First-principles data

* Ga2SbS4 [I4/m, No. 87], ε_biax = +2.4% in the (001) plane, all other strains zero: LAK (remark: doubtful: a missing or small moment may come from starting with too little spin, or none) electronic DOS in a window of about ±0.2 eV centered on the Fermi energy 0.701 states/eV per atom
* zirconium nitride (Zr3N2) [R-3m, No. 166]: HSE06 electronic DOS in a window of about ±0.2 eV centered on the Fermi energy 0.293 states/eV per atom
* BaPd2Al3 intermetallic [P6/mmm, No. 191], constrained to the BaCu2Al3 lattice: LDA electronic DOS in a window of about ±0.2 eV centered on the Fermi energy 0.685 states/eV per atom
* Mg2CuAu4 intermetallic [I4/mmm, No. 139]: optB86b-vdW (remark: doubtful) electronic DOS in a window of about ±0.2 eV centered on the Fermi energy 0.339 states/eV per atom